{"formula": "Cu2In", "sg": "Cmcm", "xc": "r2SCAN+SOC", "calculated band gap [eV]": 0.0}
{"formula": "Cd3InGa2Sb3S3", "sg": "Cm", "xc": "HISS+SOC", "hole mass (harmonic mean over directions) [m_e]": 0.142, "energy of mixing from CdGaSbS and CdInSbS in the R3m structure [meV/atom]": -0.788}
{"formula": "Cu2In3", "sg": "P-3m1", "xc": "PET-OMAD-S (machine-learned potential)", "remark": "without LO-TO splitting", "highest zone-center phonon [cm⁻¹]": 166}
{"formula": "ZnGeP2", "sg": "Pna2_1", "xc": "DFT (r2SCAN)", "static dielectric constant": 12, "observed": "ZnGeP2 (chalcopyrite, I-42d): static permittivity = 11.48"}
{"formula": "In4Bi", "sg": "P-3m1", "xc": "r2SCAN+SOC", "density of states within about 0.2 eV of the Fermi level [states/eV per atom]": 0.429}
{"formula": "Sc4Pd3PtZn2", "sg": "Cm", "xc": "MACE-MPA-0 (machine-learned potential)", "transverse speed of sound in a polycrystal [km/s]": 1.915, "elastic Debye temperature [K]": 243.3}
{"formula": "ScPd2Ga", "sg": "P63/mmc", "xc": "MACE-MPA-0 (machine-learned potential)", "bulk modulus [GPa]": 111}
{"formula": "Ca2Rh3Pt2B4", "sg": "Fmmm", "xc": "SevenNet-0 (machine-learned potential)", "remark": "without LO-TO splitting", "highest zone-center phonon [cm⁻¹]": 584}